| Formula | Symmetry | Case | Method | Effective mass of electrons [m_e] |
|---|---|---|---|---|
| ordered Sn0.5Si0.5O2 | #3 | +1.5% uniaxial strain parallel to [100] | PBE+D3(BJ) | 0.47 |